DFT results

crystal	system	functional	remark	core-level Ge 3d5/2 binding energy (from the vacuum level of the adsorbate-free surface, calibrated to one measured line) [eV]	core-level Ge 3d5/2 binding-energy shift (relative to the substrate's own line) [eV]	initial-state part of the Ge 3d5/2 shift (relative to the substrate's own line) [eV]	final-state (screening) part of the Ge 3d5/2 shift (relative to the substrate's own line) [eV]
clean (100) surface of germanium with p(2×2) ordering of buckled dimers	surface Ge atom (bonded to 3 Ge, and to Al of the adsorbate; 0.3 Å below the adsorbate-free surface's top heavy atom; one of 2 alike) beside the adsorbed product of the step AlMe2* → AlMe* + Me* (earlier: AlMe3 monomer dissociates at its bond to Me), adsorption density 0.78 nm⁻²	r²SCAN ΔSCF on r²SCAN+rVV10 geometries	its lab check passed, but had no case like this; a 3p hole stands in for the 3d one; the product may have lower forms	33.47	-0.33	-0.33	0.00